First-principles data

Mn4S2TeSe (P-6m2)
functional: MACE-MPA-0 (machine-learned potential)
remark: not the ground state
E_f: -0.36 eV atom⁻¹

indium gallium aluminum oxide (In2GaAlO6) (Cm), -1% biaxial strain in the (001) plane
functional: LDA
conduction-band effective mass: 0.22 m0